Task: estimate the DFT-HSE06 result for Li_Ga-P_N in gallium nitride (remark: Li_Ga–P_N(+4) can rearrange into a lower defect; Li_Ga–P_N(+4) has rearranged away from the named sites; Li_Ga–P_N can rearrange into a lower defect; shallow levels aren't counted).
Answer: most positive stable charge state 4 e